DFT results

1. rock-salt BaSe (Fm-3m): DFT (LDA) calculated E$_g$ 1.67 eV; vs experimental value: band gap = 3.42 eV (NaCl type, single crystal, 2 K, indirect, X conduction band to Γ valence band)